Q: What does PET-OMAD-S (machine-learned potential) give for CaSc2In3 [P4/mmm]?
A: The enthalpy of formation is -0.48 eV per atom.

Task: estimate the r²SCAN+D4 result for a 2D sheet of In<sub>3</sub>Ga<sub>3</sub>STe<sub>5</sub> [Cm] (1 layer) (remark: doubtful: it includes the strain energy of another functional's geometry).
Answer: enthalpy of formation -0.41 eV per atom

Q: What does BEEF-vdW give for barium iridium rhodium silicide (BaIrRhSi<sub>2</sub>) [I-4m2] (remark: doubtful: it includes the strain energy of another functional's geometry)?
A: The enthalpy of formation is -0.81 eV per atom.

Q: What does GGA-PBEsol give for AlIn<sub>2</sub>GaTeSeS<sub>2</sub> [Pm]?
A: The enthalpy of formation is -0.45 eV per atom.

Task: estimate the LDA result for Ni3Te2Se4 [C2/m] (remark: doubtful: it includes the strain energy of another functional's geometry).
Answer: enthalpy of formation -0.22 eV per atom

Task: estimate the rSCAN result for In2TeS [Ima2].
Answer: enthalpy of formation -0.45 eV per atom

Task: estimate the optPBE-vdW result for Cd<sub>3</sub>Zn<sub>2</sub>SSe<sub>4</sub> [R3m] (remark: doubtful: it includes the strain energy of another functional's geometry).
Answer: enthalpy of formation -0.65 eV per atom

Q: What does SOGGA11 give for silver chloride (AgCl<sub>4</sub>) [C2/m] (remark: doubtful: it includes the strain energy of another functional's geometry)?
A: The enthalpy of formation is 0.02 eV per atom.

Q: What does LDA give for intermetallic Ag<sub>4</sub>Cu<sub>5</sub> [P3m1]?
A: The enthalpy of formation is 0.10 eV per atom.

Task: estimate the r²SCAN result for Hf4NbC5 [I4/m].
Answer: enthalpy of formation -1.07 eV per atom

Task: estimate the SevenNet-0 (machine-learned potential) result for ZrAgAl [P-6m2] (remark: doubtful: it relaxed to a cell whose proportions differ from the given one's by over 8%).
Answer: enthalpy of formation -0.30 eV per atom

Q: What does HSE give for intermetallic MnCo<sub>5</sub>Ni<sub>4</sub> [Pmmm] (remark: doubtful)?
A: The enthalpy of formation is -0.12 eV per atom.

Q: What does LDA give for barium strontium sulfide (Ba<sub>3</sub>Sr<sub>5</sub>S<sub>8</sub>) [Amm2] (remark: doubtful: it includes the strain energy of another functional's geometry)?
A: The enthalpy of formation is -2.16 eV per atom.

Q: What does r²SCAN give for Sc<sub>5</sub>GeSe<sub>2</sub>S<sub>3</sub> [C2/m]?
A: The enthalpy of formation is -1.92 eV per atom.

Task: estimate the r²SCAN result for Pt6S7O [R32].
Answer: enthalpy of formation -0.21 eV per atom

Q: What does BEEF-vdW give for intermetallic Au<sub>3</sub>AgCu<sub>2</sub> [P4/mmm] (remark: doubtful: it includes the strain energy of another functional's geometry)?
A: The enthalpy of formation is -0.02 eV per atom.